Crystal, Symmetry, Functional, Remark, Result
K2MgCdAs2, P-4m2, vdW-DF-C09, -, calculated band gap 0.63 eV
Ti₆Ga₂O, "P3̄m1, no. 164", MACE-MPA-0 (machine-learned potential), -, formation energy -0.93 eV per atom
HgZn₂Te₃, "C222₁, no. 20", DFT (PBEsol), -, average volume per atom 29.9 A^3/atom
MnPt₃Ga₂, "P3̄m1, no. 164", OFR2, not the ground state, net magnetic moment μ 0.67 μB/atom
YTi2TaO8, I-4m2, DFT-LDA, -, average volume per atom 12.1 A^3/atom
NiAuIn₄, "P4/mmm, no. 123", PET-OMat-S (machine-learned potential), -, lowest q = 0 optical phonon frequency ν_opt (minus sign if imaginary) 68.74 1/cm
TiMo₂Si₆, "C222, no. 21", HSE06 hybrid DFT, -, electronic density of states near the Fermi level (within about 0.2 eV) 0.175 states/eV per atom
In₃Al₂P₄Sb, "Imm2, no. 44", DFT (PBEsol), -, average volume per atom 24.9 A^3/atom
Hf2IrCo3, R-3m, HSE06 hybrid DFT, -, net magnetic moment μ 0.77 μB/atom
Y3Hg2Ga, P4/mmm, r²SCAN+D3(BJ), -, formation energy -0.65 eV per atom
HfRuFe₄, "F4̄3m, no. 216", PBEsol+SOC, -, calculated band gap 0.00 eV
BaLu₂Se₃, "P3̄m1, no. 164", optB86b-vdW, -, electronic density of states near the Fermi level (within about 0.2 eV) 0.434 states/eV per atom